Simulation summary

Formula	Method	Remark	Dielectric constant (electronic part)	Static dielectric constant
amorphous Hf78Al22 oxide	r2SCAN+rVV10	a learned potential made the glass	4.14	18.2
glassy ZrO$_2$-HfO$_2$-GeO$_2$ (37 mol% HfO$_2$ and 22 mol% GeO$_2$, balance ZrO$_2$)	r2SCAN+rVV10	a learned potential made the glass	4.21	18.6
amorphous La54Al46 oxide	r2SCAN+rVV10	a learned potential made the glass	3.63	17.9
glassy In$_2$O$_3$-SnO$_2$-WO$_3$ (29 mol% In$_2$O$_3$ and 19.4 mol% WO$_3$, balance SnO$_2$)	r2SCAN+rVV10	a learned potential made the glass	4.29	16.1
glassy Si$_{0.56}$Zr$_{0.24}$Al$_{0.2}$O$_{1.63}$N$_{0.18}$	r2SCAN+rVV10	a learned potential made the glass	2.98	7.97
glassy Al$_2$O$_3$-GeO$_2$ (41.8 mol% Al$_2$O$_3$, balance GeO$_2$)	r2SCAN+rVV10	a learned potential made the glass	2.95	8.87
glassy Se$_{65}$Ge$_{35}$	r2SCAN+rVV10	a learned potential made the glass	6.52	9.72
amorphous B50Si50 oxide	r2SCAN+rVV10	a learned potential made the glass; the cells have voids	2.11	3.53
amorphous Sn70Si30 oxide	r2SCAN+rVV10	a learned potential made the glass	3.61	12.0
glassy Nb$_2$O$_5$-TiO$_2$-BaO-SiO$_2$ (25.5 mol% TiO$_2$, 18.4 mol% BaO and 14.2 mol% SiO$_2$, balance Nb$_2$O$_5$)	r2SCAN+rVV10	a learned potential made the glass	4.18	23.6
glassy Al$_2$O$_3$-HfO$_2$ (34.2 mol% Al$_2$O$_3$, balance HfO$_2$)	r2SCAN+rVV10	a learned potential made the glass	3.64	13.7
amorphous Ge50Pb50 oxide	r2SCAN+rVV10	a learned potential made the glass	3.95	16.5
amorphous In47Zn30Ga23 oxide	r2SCAN+rVV10	a learned potential made the glass	4.25	13.9
glassy Si$_{0.91}$Ca$_{0.09}$O$_{1.18}$N$_{0.48}$	r2SCAN+rVV10	a learned potential made the glass	2.72	6.01
amorphous In55Zn24Sn21 oxide	r2SCAN+rVV10	a learned potential made the glass	4.47	16.7
amorphous Si65Ca19B16 oxynitride with 38% N	r2SCAN+rVV10	a learned potential made the glass	3.00	7.51
glassy Ta$_2$O$_5$-SiO$_2$-Al$_2$O$_3$ (38.7 mol% SiO$_2$ and 4 mol% Al$_2$O$_3$, balance Ta$_2$O$_5$)	r2SCAN+rVV10	a learned potential made the glass	3.47	12.4
glassy Ga$_{0.36}$In$_{0.32}$Zn$_{0.32}$O$_{1.34}$	r2SCAN+rVV10	a learned potential made the glass	4.02	14.2
glassy Si$_{0.79}$Ti$_{0.21}$O$_2$	r2SCAN+rVV10	a learned potential made the glass; the cells have voids	2.51	4.91
amorphous Hf74Y15Si11 oxide	r2SCAN+rVV10	a learned potential made the glass	4.05	18.4
amorphous Si44Ta32Zr24 oxide	r2SCAN+rVV10	a learned potential made the glass	3.28	10.1
glassy Si$_{0.68}$Ca$_{0.32}$O$_{0.55}$N$_{0.76}$	r2SCAN+rVV10	a learned potential made the glass	3.49	10.4
glassy SiO$_2$-Y$_2$O$_3$-B$_2$O$_3$ (25.8 mol% Y$_2$O$_3$ and 3.2 mol% B$_2$O$_3$, balance SiO$_2$)	r2SCAN+rVV10	a learned potential made the glass	2.84	9.30
amorphous As37Sb22Te41	r2SCAN+rVV10	a learned potential made the glass	18.7	34.5
glassy Ta$_2$O$_5$-Ga$_2$O$_3$-TiO$_2$ (36.1 mol% TiO$_2$ and 21.3 mol% Ga$_2$O$_3$, balance Ta$_2$O$_5$)	r2SCAN+rVV10	a learned potential made the glass	4.23	18.9
glassy Se$_{91}$P$_9$	r2SCAN+rVV10	a learned potential made the glass	7.92	11.2
glassy Al$_2$O$_3$-ZrO$_2$-Nb$_2$O$_5$ (42.5 mol% ZrO$_2$ and 4.7 mol% Nb$_2$O$_5$, balance Al$_2$O$_3$)	r2SCAN+rVV10	a learned potential made the glass	3.60	13.7
glassy HfO$_2$-La$_2$O$_3$-SrO-Al$_2$O$_3$ (31 mol% SrO, 15.5 mol% La$_2$O$_3$ and 13.5 mol% Al$_2$O$_3$, balance HfO$_2$)	r2SCAN+rVV10	a learned potential made the glass	3.64	17.8
glassy Se$_{55}$S$_{19}$Ge$_{15}$As$_{11}$	r2SCAN+rVV10	a learned potential made the glass	6.16	7.88
glassy Al$_{0.75}$Si$_{0.16}$Y$_{0.09}$O$_{0.81}$N$_{0.52}$	r2SCAN+rVV10	a learned potential made the glass	3.46	10.2
glassy Se$_{57}$Ge$_{35}$Sb$_8$	r2SCAN+rVV10	a learned potential made the glass	9.23	19.1
glassy Si$_{0.91}$Mg$_{0.09}$O$_{0.59}$N$_{0.88}$	r2SCAN+rVV10	a learned potential made the glass	3.35	7.38